We ran r2SCAN molecular dynamics on the recoil ejection of Ge from the surface of bare (110) surface of rutile GeO<sub>2</sub> (15.68 eV Ge recoil perpendicular to and away from the surface, site 1.48 Å below the outermost atom, 5 Ge–O surface bonds, cell area 1.07 nm², 0 K, one run) and found that its local magnetic moment in the atomic spheres of the Ge at 8.43 fs is 0.00 μB, its local magnetic moment in the atomic spheres of the Ge at 17.68 fs is 0.35 μB, its local magnetic moment in the atomic spheres of the Ge at 25.95 fs is 0.01 μB, its local magnetic moment in the atomic spheres of the Ge at 36.53 fs is 0.01 μB, its local magnetic moment in the atomic spheres of the Ge at 48.42 fs is 0.02 μB and its local magnetic moment in the atomic spheres of the Ge at 60.22 fs is 0.13 μB.